DFT results

Task: estimate the r2SCAN result for Ti₇C₃ (R3̄m, No. 166).
Answer: shear elastic modulus 69 GPa and Young's modulus 178 GPa

Q: What does r2SCAN give for DyAl₂Si (Cmcm, No. 63)?
A: The shear elastic modulus is 54 GPa and the Young's modulus is 135 GPa.